Calculations on InGaAlSb3 (P3m1) with r²SCAN yield a volume of 31 Å³ per atom.

Calculations on LiCo11O17 (R3m) with r²SCAN yield a net magnetic moment of 0.2 μB per atom.

Calculations on NbWSe2Te2 (P-6m2) with GGA-PBE (remark: doubtful: it includes the strain energy of another functional's geometry) yield a formation energy of -0.5 eV per atom.

Calculations on NiPdSi2 (P2_1/m) with RPBE (remark: doubtful: it includes the strain energy of another functional's geometry) yield a formation energy of -0.4 eV per atom.

With PBEsol0, we obtain for In3Ga3PAs5 (Pmm2) a calculated band gap of 1.5 eV.

Calculations on Co3Ag (P-6m2) with GGA-PBEsol yield a net magnetic moment of 1.2 μB per atom.

Calculations on PdIn4 (Ccce) with GGA-PBE yield a lattice constant a of 6.392 Å, a lattice constant b of 12.06 Å, a lattice constant c of 6.413 Å, a density of 7.599 g/cm³ and a mean distance to the nearest neighbour of 2.809 Å.

With GGA-PBEsol, we obtain for Ta3Co8Al (C2/m) (pressurized to 3 GPa) a volume of 12 Å³ per atom.

Calculations on Zr2NbN3 (P-6m2) with PET-MAD-S 1.6 (machine-learned potential) yield a volume of 12 Å³ per atom.

Calculations on Na2SO (P31m) with B3LYP yield a calculated smallest direct gap of 3.289 eV.

With EAM (force field), we obtain for CuAl (P-6m2) (remark: doubtful: it relaxed to a cell whose proportions differ from the given one's by over 8%; without LO-TO splitting) a highest zone-center phonon frequency of 285 cm⁻¹.

Calculations on rocksalt ScN with HSE yield a calculated band gap of 0.9 eV. In experiments on ScN (Fm-3m), the band gap is 0.9 eV.